Relaxed structures from a DFT study of these cases:
- a Si vacancy with added H near the interface of amorphous SiO2 on amorphous InGaZnO4
- a Si vacancy near the interface of amorphous SiO2 on amorphous InGaZnO4

They can include metastable forms and reference structures, such as a clean host or a free molecule. Learned potentials proposed many of the starting structures, and made any amorphous part.

A periodic cell (Ga20In20O150Si34Zn20, charge -4), relaxed in r2SCAN:
244
Lattice="11 0 0 0 11 0 0 0 26.3236" pbc="T T T"
O 6.932 4.584 0.031
O 4.4 7.329 0.025
Si 9.368 10.135 0.019
O 9.845 0.626 0.152
O 7.691 10.051 0.156
O 6.749 1.925 0.382
Zn 0.558 5.805 0.451
Zn 8.897 2.159 0.584
O 2.145 2.544 0.591
O 4.674 3.823 0.561
O 1.609 7.537 0.555
Ga 6.314 0.195 0.742
O 9.688 6.136 0.822
O 2.272 10.527 0.801
O 6.846 7.505 1.059
O 10.111 9.174 1.116
In 5.595 5.819 1.224
Zn 2.857 3.963 1.85
In 8.84 7.64 1.807
O 8.95 3.413 2.001
Ga 0.932 8.745 1.973
In 1.891 1.091 2.145
O 0.98 4.795 2.093
O 6.042 10.693 2.464
O 3.996 5.409 2.633
Ga 10.59 3.687 2.773
Zn 4.558 9.389 2.758
O 2.688 8.526 2.881
O 0.23 1.999 3.017
O 5.816 2.745 3.062
O 6.609 5.519 3.149
O 10.874 7.548 3.11
O 0.743 10.335 3.055
O 2.919 2.619 3.301
Zn 7.761 2.766 3.37
O 3.544 10.985 3.401
O 8.138 8.579 3.47
Ga 5.242 4.37 3.69
Zn 7.61 10.366 3.72
Zn 3.522 6.978 3.767
O 8.508 1.024 3.944
Zn 0.701 5.915 3.885
In 5.183 1.073 4.098
Zn 6.751 7.212 4.138
Ga 2.201 9.991 4.181
O 5.076 8.162 4.255
O 10.314 4.57 4.394
In 10.54 0.685 4.504
In 9.748 8.111 4.875
O 2.275 6.186 4.99
Ga 2.546 2.253 5.071
O 1.619 0.656 5.297
O 7.25 3.138 5.313
O 6.445 10.809 5.277
O 4.767 4.729 5.426
O 8.174 6.815 5.372
O 9.793 10.023 5.585
O 4.27 2.034 5.704
O 1.897 9.055 5.653
In 8.137 4.886 5.859
Zn 5.446 9.148 6.023
O 1.811 3.592 6.127
O 10.004 1.922 6.175
Zn 10.852 3.728 6.154
O 0.015 7.074 6.192
In 7.893 1.231 6.285
Ga 3.107 4.998 6.322
Ga 1.773 7.505 6.557
Ga 5.43 3.394 6.683
O 4.097 10.199 6.857
In 2.003 10.506 7.23
O 9.654 4.861 7.252
O 6.286 7.963 7.329
O 6.11 1.81 7.429
O 2.997 6.463 7.442
O 6.701 4.629 7.542
Zn 9.853 9.938 7.538
Ga 4.672 0.695 7.716
O 3.894 3.918 7.788
Ga 10.148 6.592 7.763
O 7.943 10.603 7.93
O 2.91 1.204 8.093
O 9.229 8.141 8.093
Zn 10.395 1.719 8.201
O 1.605 8.632 8.294
O 0.242 10.996 8.269
O 8.508 2.121 8.407
Ga 7.509 8.81 8.393
Ga 2.419 2.927 8.457
Zn 5.684 6.5 8.46
O 0.566 3.212 8.686
Ga 7.667 3.746 8.918
O 0.462 6.102 8.94
O 5.459 0.177 9.337
Ga 7.247 0.878 9.355
In 2.413 6.98 9.496
O 4.473 7.633 9.64
Ga 10.734 4.564 9.7
O 8.875 4.808 9.82
Zn 0.721 9.425 9.9
O 6.607 2.717 10.063
O 6.153 5.472 10.095
O 2.952 2.932 10.21
O 7.071 8.767 10.159
Zn 4.874 3.822 10.278
In 5.064 9.481 10.45
O 3.41 5.501 10.636
O 10.391 10.281 10.881
O 7.838 0.32 11.013
O 1.456 8.018 11.145
Ga 7.873 5.846 11.193
O 3.221 10.304 11.167
Ga 4.879 6.538 11.317
O 9.204 7.152 11.25
O 9.674 2.408 11.433
O 0.397 4.85 11.397
In 3.188 1.288 11.495
Zn 2.267 4.236 11.57
In 8.614 9.232 11.665
Ga 10.575 0.859 11.858
In 7.628 2.24 11.979
O 4.601 2.951 12.034
O 1.258 1.59 12.213
O 4.617 8.286 12.19
O 6.575 6.731 12.266
In 0.044 6.88 12.361
O 7.811 4.347 12.451
Zn 10.125 3.888 12.629
In 2.675 8.904 12.852
O 6.083 1.149 13.031
O 4.353 5.76 13.119
O 9.816 0.051 13.377
O 10.137 8.499 13.357
O 7.258 9.383 13.389
Si 4.98 2.263 13.472
O 2.26 4.241 13.549
O 2.004 6.904 13.569
Ga 5.875 8.174 13.611
O 3.608 1.421 13.774
In 6.301 5.104 13.781
O 10.179 5.508 13.759
O 1.276 10.044 13.85
Zn 7.471 0.145 14.033
Si 2.97 5.654 13.971
Si 10.695 9.838 14.05
In 1.725 2.267 14.216
O 10.701 2.736 14.169
O 8.165 1.932 14.324
O 5.508 3.362 14.503
O 4.238 9.113 14.555
O 6.286 6.866 14.881
Si 9.418 2.523 15.13
Si 10.01 5.38 15.36
O 3.414 5.68 15.543
O 10.266 9.927 15.647
O 9.09 4.036 15.675
Zn 7.76 7.31 15.99
Si 4.182 9.812 16.005
O 0.49 5.165 16.061
O 9.421 6.652 16.086
O 5.516 10.763 16.128
O 1.977 2.237 16.225
O 9.873 1.515 16.337
O 2.89 10.733 16.338
O 7.969 10.79 16.643
Si 9.586 10.958 16.666
Si 3.802 5.236 17.032
O 4.68 3.883 17.066
Si 2.551 1.096 17.158
O 4.258 8.754 17.23
Si 6.548 0.235 17.271
O 6.433 1.854 17.41
O 6.829 8.097 17.352
Si 0.844 5.365 17.604
O 2.407 4.991 17.848
O 4.734 6.301 17.817
Si 5.099 2.615 17.941
Si 5.386 7.785 17.893
O 3.897 1.544 17.973
O 0.682 6.902 18.161
O 10.114 10.653 18.165
O 1.494 0.775 18.353
O 10.83 4.46 18.505
O 6.287 10.653 18.766
Si 0.065 0.618 19.043
O 10.246 1.997 19.265
O 5.432 3.108 19.459
O 5.565 8.178 19.499
Si 1.189 7.349 19.614
O 2.619 8.119 19.566
Si 10.476 3.507 19.744
Si 5.77 9.718 19.968
O 0.16 8.347 20.386
O 3.16 3.981 20.497
O 1.379 6.023 20.517
O 4.26 10.063 20.486
O 0.3 10.979 20.503
O 9.165 4.017 20.585
Si 4.742 3.838 20.7
O 0.714 3.503 20.779
O 5.289 5.354 20.867
Si 3.322 8.802 20.864
Si 1.819 4.604 21.119
Si 0.593 9.626 21.303
O 6.706 9.917 21.264
O 2.133 9.449 21.746
O 4.008 7.625 21.758
O 4.992 2.99 22.05
Si 5.032 6.419 22.054
Si 8.841 3.941 22.169
O 6.484 7.015 22.352
O 7.567 2.998 22.455
O 1.971 4.865 22.701
O 10.819 9.726 22.694
O 8.533 5.409 22.814
O 8.885 8.028 22.755
Si 6.772 10.393 22.821
O 10.161 3.422 22.929
O 6.096 0.85 23.017
Si 6.151 2.453 23.034
Si 7.86 6.854 23.139
O 8.365 10.612 23.096
O 4.447 5.583 23.339
Si 9.42 9.43 23.382
O 6.15 9.324 23.831
Si 3.001 5.09 23.918
O 5.862 2.999 24.52
Si 10.602 3.445 24.492
O 0.786 2.356 24.66
O 3.045 3.662 24.683
O 7.612 6.856 24.739
O 2.495 6.324 24.853
O 3.026 0.919 25.011
O 9.668 9.323 24.96
O 10.968 4.931 25.056
O 2.925 9.077 25.097
Si 2.276 2.361 25.32
O 9.18 3.182 25.264
In 8.728 5.246 25.63
In 6.245 8.447 25.652
Si 2.87 7.597 25.815
Si 3.251 10.512 25.85
Si 5.979 3.278 26.121
O 4.861 10.368 26.245

A periodic cell (Ga20In20O150Si34Zn20, charge +3, net moment 1 μB), relaxed in r2SCAN:
244
Lattice="11 0 0 0 11 0 0 0 26.3236" pbc="T T T"
Si 9.332 10.1 0.049
O 4.757 10.292 0.037
O 7.636 9.986 0.124
O 9.788 0.557 0.436
O 6.74 1.906 0.421
Zn 0.453 5.797 0.535
O 1.539 7.494 0.491
Zn 8.857 2.149 0.564
O 4.643 3.742 0.556
Ga 6.287 0.165 0.704
O 2.133 2.536 0.721
O 2.099 10.445 0.825
In 5.394 5.802 0.875
O 9.549 6.042 0.956
O 6.625 7.48 1.115
O 10.007 9.036 1.105
In 8.617 7.584 1.85
Ga 0.882 8.746 1.852
Zn 3.002 3.898 1.955
O 9.059 3.293 2.104
In 1.872 1.039 2.188
O 1.071 4.78 2.174
O 6.021 10.824 2.472
O 4.284 5.441 2.643
Zn 4.597 9.416 2.673
Ga 10.686 3.672 2.817
O 2.678 8.474 2.803
O 10.922 7.537 3.071
O 5.971 2.892 3.16
O 0.674 10.263 3.172
O 0.436 2.075 3.34
O 3.123 2.541 3.42
Zn 7.83 2.582 3.353
O 3.474 10.951 3.353
O 8.123 8.591 3.603
Zn 3.653 7.014 3.707
Ga 5.541 4.569 3.762
Zn 0.8 5.977 3.834
Zn 7.433 10.359 3.773
O 6.996 5.699 3.864
In 4.994 1.257 3.996
Ga 2.223 9.824 4.105
O 8.517 0.957 4.159
O 5.096 8.276 4.251
O 10.329 4.614 4.439
In 10.581 0.658 4.614
In 9.916 8.285 4.747
Zn 6.824 7.484 4.809
O 2.378 6.222 4.94
Ga 2.474 2.226 5.137
In 8.378 5.002 5.314
O 6.218 10.946 5.253
O 4.757 4.622 5.42
O 1.592 0.618 5.461
O 7.274 3.23 5.589
O 2.586 9.104 5.711
O 8.584 7.011 5.827
O 9.931 10.052 5.766
O 4.146 1.823 5.911
Zn 5.039 9.399 5.928
O 1.782 3.635 6.127
O 0.176 7.237 6.109
In 7.81 1.222 6.241
Zn 10.845 3.773 6.225
Ga 3.116 4.982 6.235
O 10.024 1.972 6.348
Ga 1.931 7.568 6.478
Ga 5.637 3.584 6.743
O 6.186 8.04 6.92
O 9.461 4.866 7.248
In 2.032 10.565 7.279
O 3.136 6.469 7.393
Ga 9.939 6.759 7.431
O 4.231 10.194 7.545
O 6.136 1.898 7.568
Ga 4.515 1.022 7.671
O 6.551 4.973 7.688
Zn 9.857 10.017 7.697
O 3.943 3.98 7.762
O 7.83 10.76 7.895
Zn 5.308 6.559 7.998
Ga 7.401 8.867 8.021
O 1.643 8.689 8.209
Zn 10.579 1.8 8.315
O 8.694 2.33 8.283
O 9.15 8.262 8.252
O 0.293 0.04 8.423
O 2.776 1.325 8.386
Ga 8 4.103 8.503
Ga 2.537 3.148 8.573
O 0.337 6.276 8.701
O 0.697 3.361 8.82
Ga 6.981 1.099 9.248
In 2.257 7.019 9.378
O 4.422 7.547 9.47
O 5.119 0.648 9.646
Ga 10.779 4.801 9.588
In 4.725 9.568 9.694
O 6.964 3.01 9.811
O 6.789 8.928 9.762
O 8.935 4.999 9.852
Zn 0.863 9.618 9.912
O 3.352 3.148 10.337
Zn 5.248 3.805 10.434
O 6.106 5.64 10.687
O 2.833 10.124 10.7
O 3.165 5.82 10.805
O 10.267 10.229 10.824
O 7.684 0.482 10.882
In 3.122 1.142 10.872
O 1.292 8.039 11.107
In 8.341 9.445 11.054
Ga 7.884 5.758 11.202
O 9.773 2.404 11.314
O 0.435 4.972 11.316
Ga 4.714 6.715 11.268
Zn 2.289 4.294 11.517
O 8.72 7.328 11.689
Ga 10.563 0.796 11.772
In 7.771 2.432 11.776
O 1.261 1.528 11.895
O 4.711 8.552 11.97
O 5.694 2.699 12.107
In 0.267 6.841 12.442
Zn 10.334 3.845 12.493
O 7.878 4.494 12.573
In 2.615 8.933 12.611
O 3.614 1.362 12.993
O 4.657 5.79 13.13
O 7.372 9.279 13.256
Ga 5.543 9.543 13.323
Si 5.122 1.824 13.377
O 2.463 4.233 13.449
O 9.844 10.945 13.358
O 5.917 0.38 13.474
O 2.23 6.911 13.456
Zn 8.493 7.758 13.616
O 10.265 5.476 13.665
O 10.368 8.315 13.698
O 1.328 10.118 13.727
In 1.843 2.139 13.888
Si 3.182 5.65 13.886
Zn 7.874 0.089 13.975
O 8.196 1.994 13.968
O 10.792 2.714 14.039
In 6.253 4.531 13.956
Si 10.8 9.827 14.113
O 4.072 9.292 14.436
O 5.309 2.83 14.612
Si 9.435 2.498 14.896
Si 9.599 5.384 15.123
O 8.304 6.476 15.054
O 6.926 6.017 15.286
O 8.956 3.956 15.466
O 3.513 5.661 15.478
O 10.351 9.985 15.685
O 2.174 2.153 15.859
Si 3.986 9.748 16.005
O 9.768 1.535 16.145
O 10.688 5.833 16.201
O 5.393 10.495 16.267
O 2.729 10.651 16.397
O 7.894 10.804 16.356
Si 9.518 0.009 16.608
Si 2.447 1.132 17.041
Si 3.44 5.049 16.965
O 3.928 8.457 16.982
O 4.486 3.845 17.081
Si 6.514 0.182 17.187
O 6.274 1.773 17.315
O 1.889 4.709 17.331
Si 0.483 5.484 17.55
Si 4.976 2.562 17.927
O 3.751 1.508 17.952
O 1.213 1.026 18.078
O 3.959 6.137 18.083
O 0.863 6.961 18.142
O 9.89 10.81 18.153
O 7.995 6.497 18.318
Si 4.184 7.684 18.342
O 10.501 4.67 18.535
O 6.54 10.531 18.671
Si 10.911 0.782 18.977
O 5.513 8.151 19.141
O 8.444 7.122 19.246
O 10.077 2.136 19.255
O 5.405 3.077 19.404
O 2.9 8.114 19.483
Si 1.336 7.346 19.607
Si 10.285 3.643 19.772
Si 5.9 9.624 19.83
O 0.383 8.432 20.278
O 4.405 10.072 20.34
O 0.335 0.069 20.36
O 3.112 3.852 20.369
O 1.624 6.071 20.501
O 0.615 3.637 20.666
Si 4.699 3.81 20.651
O 9.052 4.124 20.714
O 5.129 5.376 20.828
Si 3.469 8.923 20.951
Si 1.845 4.556 21.058
O 6.767 9.663 21.172
Si 0.642 9.751 21.212
O 2.21 9.598 21.63
O 4.122 7.709 21.763
O 4.982 3.015 22.018
Si 5.036 6.383 22.09
Si 8.816 3.939 22.31
O 6.529 6.887 22.353
O 7.544 2.995 22.567
O 1.994 4.726 22.64
O 10.827 9.741 22.569
O 6.077 0.779 22.739
Si 6.775 10.317 22.701
O 8.924 8.001 22.82
Si 6.108 2.371 22.982
O 10.178 3.395 22.98
O 8.354 10.576 22.99
O 8.551 5.375 23.078
Si 7.869 6.86 23.224
Si 9.454 9.454 23.343
O 4.403 5.585 23.361
O 6.106 9.323 23.761
Si 2.933 5.074 23.897
O 5.742 2.762 24.514
Si 10.581 3.42 24.558
O 2.345 6.374 24.676
O 0.75 2.333 24.795
O 2.963 3.716 24.787
O 7.569 6.941 24.82
O 9.74 9.489 24.921
O 3.001 0.937 25.141
O 10.92 4.911 25.147
O 2.814 9.109 25.062
O 9.137 3.155 25.291
Si 2.246 2.38 25.428
In 8.704 5.249 25.611
In 6.171 8.466 25.607
Si 2.738 7.59 25.682
Si 3.147 10.485 25.9
Si 5.937 3.19 26.067
O 4.292 7.287 26.147
O 6.849 4.55 26.223

A periodic cell (Ga20In20O150Si34Zn20, charge +1, net moment 1 μB), relaxed in r2SCAN:
244
Lattice="11 0 0 0 11 0 0 0 26.3236" pbc="T T T"
Si 9.343 10.083 0.043
O 7.649 9.988 0.098
O 9.802 0.555 0.352
O 6.763 1.909 0.397
O 4.658 3.745 0.541
Zn 0.477 5.804 0.549
O 1.549 7.518 0.482
Zn 8.88 2.14 0.597
Ga 6.314 0.172 0.708
O 2.17 2.55 0.7
O 2.184 10.491 0.797
In 5.406 5.802 0.896
O 9.575 6.049 0.951
O 6.663 7.461 1.103
O 10.006 9.039 1.117
In 8.644 7.568 1.894
Ga 0.894 8.722 1.904
Zn 2.993 3.912 1.981
O 9.034 3.3 2.111
In 1.921 1.045 2.178
O 1.074 4.78 2.166
O 6.049 10.789 2.457
O 4.287 5.433 2.643
Zn 4.619 9.401 2.71
Ga 10.678 3.665 2.809
O 2.678 8.477 2.817
O 5.97 2.881 3.123
O 10.909 7.511 3.073
O 0.711 10.264 3.126
O 0.424 2.05 3.243
O 3.521 10.95 3.341
O 3.127 2.539 3.417
Zn 7.837 2.577 3.417
O 8.125 8.561 3.638
Zn 3.65 7.012 3.72
Ga 5.552 4.55 3.763
Zn 7.442 10.335 3.804
O 7.008 5.68 3.874
Zn 0.786 5.954 3.875
In 5.041 1.246 4.018
O 8.527 0.914 4.139
Ga 2.239 9.873 4.128
O 5.105 8.249 4.255
O 10.325 4.607 4.423
In 10.604 0.659 4.582
Zn 6.822 7.449 4.844
In 9.921 8.243 4.781
O 2.387 6.197 4.935
Ga 2.516 2.216 5.145
O 6.228 10.926 5.263
O 1.674 0.573 5.391
O 4.76 4.607 5.416
In 8.373 4.972 5.362
O 7.277 3.188 5.529
O 2.606 9.077 5.702
O 10.079 10.008 5.755
O 4.188 1.845 5.921
O 8.589 6.981 5.861
Zn 5.057 9.39 5.936
O 1.797 3.613 6.126
O 0.189 7.152 6.106
O 10.105 1.924 6.223
Zn 10.847 3.721 6.199
Ga 3.121 4.969 6.242
In 7.921 1.246 6.288
Ga 1.931 7.558 6.479
Ga 5.618 3.542 6.734
O 6.186 7.998 6.911
O 9.479 4.8 7.262
In 2.031 10.555 7.264
O 3.145 6.459 7.39
Ga 9.952 6.698 7.45
O 4.235 10.183 7.546
O 6.151 1.886 7.559
Ga 4.543 1.006 7.707
O 6.571 4.924 7.658
Zn 9.868 9.981 7.678
O 3.934 3.971 7.778
O 7.872 10.683 7.856
Zn 5.311 6.524 7.999
Ga 7.421 8.822 8.001
Zn 10.486 1.776 8.223
O 1.635 8.665 8.186
O 9.173 8.214 8.264
O 0.297 0.031 8.405
O 2.789 1.311 8.373
O 8.592 2.208 8.361
Ga 2.506 3.126 8.557
Ga 7.955 3.984 8.556
O 0.344 6.23 8.721
O 0.666 3.302 8.815
Ga 7.074 1.188 9.23
In 2.255 7.002 9.372
O 4.416 7.549 9.467
O 5.149 0.654 9.65
Ga 10.756 4.741 9.573
In 4.746 9.576 9.678
O 8.913 4.96 9.847
O 6.798 8.88 9.75
O 6.821 3.077 9.882
Zn 0.869 9.638 9.881
O 3.297 3.149 10.347
Zn 5.155 3.863 10.446
O 6.109 5.686 10.74
O 2.825 10.125 10.69
O 3.179 5.809 10.811
O 10.279 10.24 10.828
O 7.673 0.5 10.911
In 3.126 1.139 10.872
In 8.355 9.452 10.987
O 1.268 8.043 11.077
Ga 7.896 5.762 11.192
O 9.738 2.426 11.35
O 0.392 4.968 11.316
Ga 4.707 6.749 11.271
Zn 2.239 4.308 11.514
Ga 10.55 0.824 11.745
O 8.803 7.307 11.687
In 7.72 2.483 11.754
O 1.253 1.531 11.9
O 4.686 8.57 11.977
O 5.664 2.8 12.223
In 0.167 6.872 12.374
Zn 10.277 3.875 12.517
O 7.905 4.518 12.594
In 2.578 8.929 12.583
O 3.598 1.374 13.021
O 4.621 5.817 13.159
O 7.351 9.284 13.226
Ga 5.524 9.565 13.312
Si 5.094 1.847 13.439
O 2.175 6.923 13.436
O 9.863 10.977 13.361
O 5.9 0.402 13.48
O 2.44 4.247 13.455
Zn 8.469 7.773 13.6
O 10.286 5.495 13.701
O 10.34 8.335 13.715
Zn 7.889 0.121 13.79
O 1.327 10.11 13.752
In 1.817 2.163 13.876
In 6.205 4.514 13.908
Si 3.134 5.678 13.878
O 8.17 2.013 13.989
O 10.771 2.731 14.061
Si 10.793 9.841 14.119
O 4.072 9.31 14.452
O 5.273 2.824 14.7
Si 9.414 2.508 14.911
O 8.267 6.473 15.035
Si 9.574 5.399 15.128
O 6.898 5.984 15.273
O 8.954 3.967 15.498
O 3.44 5.701 15.486
O 10.343 10.005 15.695
O 2.152 2.187 15.859
Si 3.977 9.78 16.003
O 9.743 1.549 16.169
O 10.63 5.873 16.238
O 5.375 10.529 16.3
O 2.719 10.684 16.401
O 7.888 10.794 16.434
Si 9.504 0.018 16.619
Si 2.444 1.168 17.032
Si 3.404 5.083 16.963
O 3.9 8.494 16.993
O 4.464 3.893 17.097
Si 6.507 0.213 17.204
O 6.278 1.809 17.319
O 1.86 4.732 17.355
Si 0.453 5.511 17.559
O 3.752 1.543 17.94
Si 4.974 2.598 17.909
O 1.23 1.065 18.096
O 3.927 6.171 18.088
O 0.845 6.988 18.152
O 9.918 10.816 18.162
Si 4.165 7.716 18.341
O 7.807 6.265 18.386
O 10.487 4.693 18.559
O 6.5 10.589 18.705
Si 10.927 0.795 18.979
O 8.369 7.016 19.144
O 5.495 8.184 19.141
O 10.086 2.144 19.271
O 5.406 3.099 19.394
O 2.887 8.142 19.496
Si 1.329 7.366 19.612
Si 10.287 3.653 19.784
Si 5.885 9.651 19.842
O 0.373 8.444 20.293
O 0.36 0.083 20.365
O 3.114 3.861 20.377
O 4.395 10.088 20.377
O 1.627 6.086 20.496
Si 4.704 3.819 20.647
O 0.619 3.656 20.677
O 9.05 4.119 20.724
O 5.131 5.384 20.823
Si 3.464 8.929 20.97
Si 1.85 4.576 21.062
O 6.771 9.666 21.171
Si 0.641 9.764 21.223
O 2.203 9.593 21.656
O 4.126 7.709 21.762
O 4.997 3.012 22.005
Si 5.049 6.389 22.088
Si 8.821 3.931 22.322
O 6.546 6.886 22.333
O 7.553 2.979 22.568
O 2.004 4.763 22.639
O 10.818 9.763 22.572
O 6.078 0.771 22.738
Si 6.775 10.307 22.707
O 8.936 7.994 22.792
Si 6.112 2.365 22.983
O 10.184 3.392 22.987
O 8.353 10.566 23.003
O 8.553 5.371 23.067
Si 7.88 6.858 23.219
Si 9.452 9.441 23.349
O 4.42 5.592 23.357
O 6.11 9.295 23.744
Si 2.945 5.102 23.901
O 5.744 2.764 24.504
Si 10.6 3.431 24.568
O 2.366 6.411 24.663
O 0.78 2.35 24.777
O 2.982 3.739 24.77
O 7.586 6.947 24.808
O 9.747 9.438 24.92
O 2.845 9.129 25.042
O 3.037 0.964 25.086
O 10.944 4.927 25.133
O 9.168 3.163 25.312
Si 2.277 2.396 25.416
In 8.717 5.253 25.632
In 6.185 8.475 25.622
Si 2.755 7.62 25.687
Si 3.199 10.517 25.864
Si 5.952 3.193 26.062
O 6.854 4.559 26.19
O 4.305 7.301 26.156
O 4.816 10.324 26.274

A periodic cell (Ga20In20O150Si34Zn20, charge +2), relaxed in r2SCAN:
244
Lattice="11 0 0 0 11 0 0 0 26.3236" pbc="T T T"
O 7.656 9.987 0.118
Si 9.351 10.094 0.051
O 9.805 0.562 0.39
O 6.76 1.91 0.42
O 1.558 7.515 0.5
Zn 8.878 2.15 0.595
O 4.662 3.754 0.556
Zn 0.474 5.809 0.552
Ga 6.317 0.17 0.718
O 2.175 2.548 0.713
O 2.172 10.475 0.816
In 5.413 5.806 0.895
O 9.569 6.055 0.956
O 6.654 7.476 1.119
O 10.02 9.045 1.12
In 8.642 7.588 1.874
Ga 0.91 8.738 1.896
Zn 3.01 3.91 1.977
O 9.051 3.296 2.125
In 1.922 1.046 2.185
O 1.082 4.782 2.175
O 6.053 10.794 2.473
O 4.303 5.44 2.654
Zn 4.623 9.407 2.712
Ga 10.692 3.666 2.819
O 2.701 8.484 2.828
O 5.981 2.881 3.146
O 10.935 7.523 3.079
O 0.719 10.267 3.144
O 0.446 2.06 3.276
O 3.141 2.547 3.428
Zn 7.847 2.573 3.411
O 3.523 10.957 3.354
O 8.138 8.567 3.633
Zn 3.663 7.015 3.728
Ga 5.558 4.552 3.773
Zn 7.449 10.339 3.811
O 7.014 5.679 3.888
Zn 0.803 5.96 3.865
In 5.043 1.247 4.028
Ga 2.248 9.871 4.136
O 8.533 0.92 4.156
O 5.118 8.258 4.271
O 10.336 4.613 4.434
In 10.613 0.661 4.593
Zn 6.835 7.454 4.837
In 9.933 8.247 4.772
O 2.396 6.201 4.945
Ga 2.519 2.219 5.149
O 6.237 10.933 5.275
O 1.679 0.577 5.411
O 4.767 4.613 5.429
In 8.384 4.976 5.364
O 7.285 3.199 5.552
O 2.607 9.081 5.715
O 10.074 10.009 5.758
O 4.191 1.848 5.931
O 8.596 6.987 5.855
Zn 5.071 9.394 5.948
O 1.805 3.614 6.143
O 0.193 7.166 6.113
O 10.112 1.928 6.234
Zn 10.855 3.726 6.204
In 7.926 1.256 6.295
Ga 3.129 4.973 6.251
Ga 1.937 7.558 6.483
Ga 5.627 3.55 6.744
O 6.194 8.007 6.934
O 9.485 4.811 7.267
In 2.036 10.557 7.274
O 3.147 6.463 7.402
Ga 9.956 6.706 7.449
O 6.154 1.891 7.569
O 4.24 10.187 7.553
Ga 4.545 1.01 7.712
O 6.571 4.932 7.677
Zn 9.876 9.984 7.68
O 3.939 3.975 7.788
O 7.88 10.691 7.858
Zn 5.324 6.531 8.02
Ga 7.43 8.834 8.015
Zn 10.489 1.781 8.232
O 1.637 8.674 8.2
O 9.178 8.22 8.263
O 0.299 0.035 8.414
O 2.789 1.312 8.382
O 8.596 2.218 8.363
Ga 2.507 3.129 8.557
Ga 7.958 3.991 8.568
O 0.35 6.24 8.722
O 0.669 3.312 8.82
Ga 7.078 1.197 9.233
In 2.258 7.013 9.379
O 4.417 7.56 9.477
Ga 10.759 4.754 9.576
O 5.146 0.657 9.655
In 4.751 9.583 9.688
O 6.804 8.896 9.761
O 6.829 3.079 9.89
O 8.917 4.973 9.853
Zn 0.86 9.637 9.893
O 3.297 3.151 10.348
Zn 5.161 3.859 10.455
O 6.104 5.692 10.726
O 2.831 10.13 10.7
O 3.178 5.813 10.809
O 10.267 10.24 10.833
O 7.671 0.502 10.902
In 3.119 1.145 10.874
In 8.342 9.465 11.025
O 1.278 8.05 11.091
Ga 7.888 5.767 11.195
O 9.732 2.426 11.348
O 0.399 4.976 11.316
Ga 4.706 6.749 11.28
Zn 2.246 4.311 11.518
O 8.766 7.326 11.689
Ga 10.539 0.823 11.758
In 7.717 2.47 11.771
O 1.245 1.529 11.898
O 4.694 8.572 11.982
O 5.659 2.79 12.217
In 0.203 6.868 12.399
Zn 10.278 3.877 12.508
O 7.891 4.52 12.59
In 2.589 8.94 12.6
O 3.595 1.371 13.015
O 4.628 5.811 13.156
O 7.356 9.291 13.241
Ga 5.527 9.566 13.325
Si 5.09 1.843 13.436
O 2.192 6.925 13.441
O 9.842 10.97 13.363
O 5.901 0.401 13.482
O 2.441 4.246 13.454
Zn 8.477 7.774 13.609
O 10.263 5.504 13.683
O 10.349 8.336 13.707
O 1.321 10.123 13.74
Zn 7.874 0.116 13.901
In 1.813 2.156 13.88
In 6.212 4.508 13.921
Si 3.144 5.671 13.888
O 8.169 2.017 13.987
O 10.769 2.739 14.052
Si 10.79 9.845 14.118
O 4.065 9.31 14.447
O 5.273 2.824 14.694
Si 9.414 2.517 14.908
Si 9.581 5.403 15.128
O 8.275 6.489 15.055
O 6.901 6.016 15.249
O 8.945 3.976 15.484
O 3.452 5.688 15.489
O 10.344 10.009 15.692
O 2.152 2.164 15.856
Si 3.98 9.77 16.009
O 9.751 1.556 16.159
O 10.662 5.859 16.216
O 5.379 10.528 16.278
O 2.718 10.664 16.411
O 7.886 10.813 16.384
Si 9.505 0.027 16.615
Si 2.438 1.151 17.039
Si 3.406 5.072 16.972
O 3.932 8.479 16.99
O 4.463 3.879 17.1
Si 6.507 0.207 17.194
O 6.271 1.8 17.324
O 1.86 4.722 17.356
Si 0.456 5.507 17.561
O 3.744 1.53 17.946
Si 4.967 2.587 17.922
O 7.312 5.923 18.007
O 1.214 1.05 18.091
O 3.927 6.162 18.093
O 8.148 6.799 18.056
O 0.851 6.983 18.151
O 9.892 10.829 18.16
Si 4.182 7.703 18.346
O 10.476 4.697 18.552
O 6.521 10.561 18.682
Si 10.911 0.798 18.983
O 5.509 8.169 19.15
O 10.079 2.153 19.272
O 5.398 3.09 19.405
O 2.897 8.141 19.489
Si 1.339 7.364 19.61
Si 10.279 3.663 19.785
Si 5.899 9.642 19.837
O 0.383 8.443 20.289
O 0.338 0.081 20.366
O 3.111 3.851 20.394
O 4.408 10.089 20.359
O 1.64 6.088 20.498
O 0.612 3.667 20.674
Si 4.702 3.818 20.658
O 9.049 4.133 20.734
O 5.123 5.386 20.827
Si 3.47 8.937 20.96
Si 1.849 4.576 21.068
O 6.776 9.674 21.172
Si 0.643 9.763 21.22
O 2.21 9.61 21.64
O 4.129 7.721 21.764
O 5.004 3.022 22.021
Si 5.044 6.395 22.089
Si 8.825 3.939 22.331
O 6.543 6.885 22.343
O 7.561 2.984 22.583
O 1.995 4.761 22.648
O 10.828 9.75 22.575
O 6.084 0.777 22.749
Si 6.783 10.315 22.708
O 8.933 7.997 22.815
Si 6.12 2.371 22.994
O 10.191 3.402 22.995
O 8.361 10.572 23.003
O 8.553 5.374 23.094
Si 7.873 6.862 23.232
O 4.412 5.6 23.361
Si 9.459 9.447 23.352
O 6.119 9.306 23.753
Si 2.943 5.097 23.904
O 5.753 2.768 24.52
Si 10.602 3.431 24.574
O 2.364 6.397 24.686
O 0.778 2.348 24.794
O 2.986 3.733 24.778
O 7.574 6.949 24.823
O 9.752 9.46 24.926
O 3.035 0.956 25.112
O 2.846 9.122 25.058
O 10.943 4.925 25.151
O 9.166 3.164 25.316
Si 2.277 2.393 25.424
In 8.72 5.257 25.624
In 6.184 8.479 25.622
Si 2.759 7.612 25.697
Si 3.194 10.508 25.882
Si 5.956 3.196 26.075
O 6.865 4.558 26.219
O 4.311 7.299 26.164
O 4.809 10.315 26.309
